InS (indium monosulfide), I substituting for S (I_S) in a sheet, 1 out of 18 by PBE+D3(BJ) (remark: doubtful) -> vacuum work function 4.17 eV
orthorhombic ZrCoH3 (zirconium cobalt hydride) [Cmcm, no. 63], (010) surface plane, film 15.4 angstroms in thickness by PBEsol -> vacuum work function 4.81 eV
tetragonal LaRhGe3 [I4mm, no. 107], (100) surface plane, film 4.4 angstroms in thickness by r2SCAN -> vacuum work function 4.23 eV
B1 scandium monosulfide, (110) surface plane, film 7.3 angstroms in thickness by BLYP -> vacuum work function 2.64 eV
ordered W0.5Mo0.5Te2, 2D sheet by rSCAN -> vacuum work function 4.59 eV
rhombohedral TiNiSi4 [R-3m, no. 166], (11-20) surface plane, film 9.1 angstroms in thickness by PBE -> vacuum work function 4.62 eV
MnFe [P4/mmm], (101) surface, 11.9 Å film by PBEsol (remark: doubtful) -> vacuum work function 5.16 eV
hexagonal Ti (titanium) [P6/mmm, no. 191], (10-10) surface plane, film 14.5 angstroms in thickness by PBE -> vacuum work function 3.49 eV; vs experiment: Ti (phase not stated): work function 4.16 eV (thermal work function, thermionic)
WMoSi4 [C2/m], (100) surface, 11.7 Å film by PBEsol -> vacuum work function 4.50 eV
CuNi2I6 [C2/m], sheet, 2 layers by HSEsol (remark: not the ground state; doubtful: this k-mesh is coarse for a metal) -> vacuum work function 6.00 eV
rhombohedral MnGaAlSe4 [R3m, no. 160], 2D sheet, 1-layer by PBE+D3(BJ) (remark: doubtful) -> vacuum work function 3.70 eV
orthorhombic Hf2Ti2NbN5 [Imm2, no. 44], (010) surface plane, film 4.4 angstroms in thickness by PBE -> vacuum work function 2.60 eV